First-principles data

Formula	Symmetry	Case	Functional	Harmonic mean of the directional hole effective masses [m_0]
ordered Ga$_{0.5}$Al$_{0.5}$N	R$\bar{3}$m	lattice parameters set to InAlN$_{2}$ values	revPBE	0.880
PbSb2O6-type CaSb2O6	P-31m	-	GLLB-SC	4.555